Calculated properties

Compound, Symmetry, Method, Total magnetic moment per atom [μB/atom], observed
Tc2Si, I4/mmm, r²SCAN, 0.00, -
CrTiO4, I41md, r2SCAN+U, 0.33, -
Heusler Co2FeGe, -, GGA-PBEsol, 1.36, saturation moment per atom 1.48 μB (Heusler)
CaVO2, "I41/amd, tetragonal", r2SCAN+U, 0.00, -
Fe3Ga3Si2, "P-1, triclinic", r²SCAN, 0.00, -
Fe4Zn5, "I4/mmm, tetragonal", r²SCAN, 1.17, -
double perovskite Ca2ScTaO6, -, r²SCAN, 0.00, -
LiNb2O5, "P1, triclinic", r²SCAN, 0.00, -
CaMgSn2O6, "P4/mmm, tetragonal", r²SCAN, 0.00, -
Zr5Ge2As2, "Cmce, orthorhombic", GGA-PBEsol, 0.00, -
Li2Pt, P6/mmm, r²SCAN, 0.00, -
Fe6CoGe, "R3m, rhombohedral", r²SCAN, 2.15, -
CaCu2Sn2, "C2/m, monoclinic", r²SCAN, 0.00, -
AgGa(SeO4)2, "C2/m, monoclinic", r2SCAN+rVV10, 0.00, -
ScMn2Al5, I4/mmm, r²SCAN, 0.00, -
Sc3N2, R-3m, r²SCAN, 0.00, -
ordered Mg0.2Cd0.8S, "I-4, tetragonal", r2SCAN+U, 0.00, -
RbAuTl4, "Pmma, orthorhombic", r²SCAN, 0.00, -
Tc2FeB2, "P4/mbm, tetragonal", r²SCAN, 0.00, -
Ag2HgGeTeSe3, "Cm, monoclinic", r²SCAN, 0.00, -
CaCu3Ge4O12, "Im-3, cubic", r2SCAN+U+rVV10, 0.15, -
RhGe, "Pnma, orthorhombic", r²SCAN, 0.00, -
Sr5B4TeO14, P4/mnc, r²SCAN, 0.00, -
Y3C2, "P-3m1, trigonal", r²SCAN, 0.00, -